Within DFT-r2SCAN, Ag2BaCa2 (space group No. 139) is found to have a ρλ product along the least favorable axis of 51.3 ×10⁻¹⁶ Ω m².
Within DFT-r2SCAN, PtSiZr4 (space group No. 124) is found to have a ρλ product along the least favorable axis of 36.7 ×10⁻¹⁶ Ω m².
Ba2ZnGa (space group R3m) was studied in r2SCAN+rVV10, where its ρλ product along the least favorable axis equals 190 ×10⁻¹⁶ Ω m².
Sr8AgN2 (space group C2/m) was studied in r2SCAN+rVV10, where its ρλ product along the least favorable axis equals 108 ×10⁻¹⁶ Ω m².
Ca3Mg2Sr2 (space group No. 65) was studied in DFT-r2SCAN, where its ρλ product along the least favorable axis equals 53.2 ×10⁻¹⁶ Ω m².
Within DFT-r2SCAN, BaCa3Sr3 (space group No. 148) is found to have a ρλ product along the least favorable axis of 225 ×10⁻¹⁶ Ω m².
Within DFT-r2SCAN, AuCs4ORb2 (space group No. 8) is found to have a ρλ product along the least favorable axis of 146 ×10⁻¹⁶ Ω m² and a spin polarization P of the electric current of -6 %.
AgAu2Ba6P (space group No. 146) was studied in DFT-r2SCAN, where its ρλ product along the least favorable axis equals 129 ×10⁻¹⁶ Ω m² and its spin polarization P of the electric current equals 28 %.
BaSrAu (space group C2/m) was studied in r2SCAN+rVV10, where its ρλ product along the least favorable axis equals 133 ×10⁻¹⁶ Ω m².
Within DFT-r2SCAN, HfRhRuSn (space group No. 119) is found to have a ρλ product along the least favorable axis of 154 ×10⁻¹⁶ Ω m².
Within r2SCAN+rVV10, Br5RhY4 (space group No. 12) is found to have a ρλ product along the least favorable axis of 895 ×10⁻¹⁶ Ω m² and a spin polarization P of the electric current of 32 %.
Within DFT-r2SCAN, BiCrS2 (space group No. 13) is found to have a ρλ product along the least favorable axis of 909 ×10⁻¹⁶ Ω m².
Within DFT-r2SCAN, AgBa4In2 (space group No. 139) is found to have a ρλ product along the least favorable axis of 33.1 ×10⁻¹⁶ Ω m².
Within r2SCAN+rVV10, Ba2IZn2 (space group No. 166) is found to have a ρλ product along the least favorable axis of 196 ×10⁻¹⁶ Ω m².
AuBa3Sr2 (space group No. 71) was studied in DFT-r2SCAN, where its ρλ product along the least favorable axis equals 54.7 ×10⁻¹⁶ Ω m².
Ba8Pt3S (space group No. 166) was studied in r2SCAN+rVV10, where its ρλ product along the least favorable axis equals 45.4 ×10⁻¹⁶ Ω m² and its spin polarization P of the electric current equals -5 %.
Sr2Ca (space group P-3m1) was studied in DFT-r2SCAN, where its ρλ product along the least favorable axis equals 226 ×10⁻¹⁶ Ω m² and its spin polarization P of the electric current equals 52 %.
In3RuY4 (space group No. 123) was studied in DFT-r2SCAN, where its ρλ product along the least favorable axis equals 25.6 ×10⁻¹⁶ Ω m².
Within DFT-r2SCAN, CrFeGaRu (space group No. 44) is found to have a ρλ product along the least favorable axis of 14.8 ×10⁻¹⁶ Ω m² and a spin polarization P of the electric current of 11 %.
plutonium antimonide (space group No. 123) was studied in r2SCAN+rVV10, where its ρλ product along the least favorable axis equals 31.4 ×10⁻¹⁶ Ω m² and its spin polarization P of the electric current equals -33 %.
MnNi2Pt9 (space group P4/mmm) was studied in DFT-r2SCAN, where its ρλ product along the least favorable axis equals 10.7 ×10⁻¹⁶ Ω m² and its spin polarization P of the electric current equals 22 %.
AuCLa3 (space group No. 12) was studied in DFT-r2SCAN, where its ρλ product along the least favorable axis equals 46.3 ×10⁻¹⁶ Ω m².
Ba2GaSr (space group No. 123) was studied in DFT-r2SCAN, where its ρλ product along the least favorable axis equals 649 ×10⁻¹⁶ Ω m².
BaSr3Zn2 (space group No. 99) was studied in DFT-r2SCAN, where its ρλ product along the least favorable axis equals 65.7 ×10⁻¹⁶ Ω m² and its spin polarization P of the electric current equals 0.0 %.
Within DFT-r2SCAN, Sc4RuAg (space group P4/mmm) is found to have a ρλ product along the least favorable axis of 29.2 ×10⁻¹⁶ Ω m² and a spin polarization P of the electric current of 7 %.
Within DFT-r2SCAN, BaCaAl2 (space group C2/m) is found to have a ρλ product along the least favorable axis of 128 ×10⁻¹⁶ Ω m².
Ba4PdRh (space group No. 15) was studied in r2SCAN+rVV10, where its ρλ product along the least favorable axis equals 58.8 ×10⁻¹⁶ Ω m².
AlGaSr3 (space group No. 59) was studied in DFT-r2SCAN, where its ρλ product along the least favorable axis equals 107 ×10⁻¹⁶ Ω m².
Within r2SCAN+rVV10, Ca2PtSb2 (space group No. 12) is found to have a ρλ product along the least favorable axis of 78.9 ×10⁻¹⁶ Ω m².
Within DFT-r2SCAN, Ir2La4Sb (space group No. 63) is found to have a ρλ product along the least favorable axis of 82.0 ×10⁻¹⁶ Ω m².
Within DFT-r2SCAN, Ga3InY3 (space group No. 12) is found to have a ρλ product along the least favorable axis of 51.6 ×10⁻¹⁶ Ω m².
SrIrGe (space group P4/nmm) was studied in r2SCAN+rVV10, where its ρλ product along the least favorable axis equals 35.7 ×10⁻¹⁶ Ω m².